Simulation summary

molybdenum carbide MoC in P6_3/mmc / PBE (remark: doubtful: it includes the strain energy of another functional's geometry) / total energy with respect to the P3m1 structure: -167.9 meV atom⁻¹
4H-SiC in P63mc, started as P63mc (form 2) / MACE-MPA-0 (machine-learned potential) / total energy with respect to the P3m1 structure: 0.57 meV atom⁻¹
MgZn2O3 in P63mc / rigid-ion Morse (force field) / total energy with respect to the P3m1 structure: -0.01 meV atom⁻¹
ordered CdSe0.5Te0.5 in P-4m2 / LDA (remark: doubtful: it includes the strain energy of another functional's geometry) / total energy with respect to the P3m1 structure: -7.26 meV atom⁻¹
TaC in P63mc, started as P63mc (form 2) / RPBE (remark: doubtful: it includes the strain energy of another functional's geometry) / total energy with respect to the P3m1 structure: -0.58 meV atom⁻¹